{"formula": "monoclinic gallium oxide", "case": "Fe-on-Ga substitution next to a Zn-on-Ga substitution (Fe_Ga–Zn_Ga), charge 0, spin 2, on the Ga site with 4 O at a mean 1.84 Å and the Ga site with 6 O at a mean 2.00 Å, about C1 symmetry, nucleus: O with 2 Ga at 1.85 to 1.94 Å and 1 Fe at 1.96 Å, 1.96 Å from the atom with the most spin", "xc": "hybrid DFT (HSE06)", "principal ¹⁷O hyperfine value (smallest in size) [MHz]": -12.3, "principal ¹⁷O hyperfine value (middle in size) [MHz]": -17.2, "principal ¹⁷O hyperfine value (largest in size) [MHz]": -24.2, "core-polarization part of the isotropic ¹⁷O hyperfine coupling [MHz]": 4.90}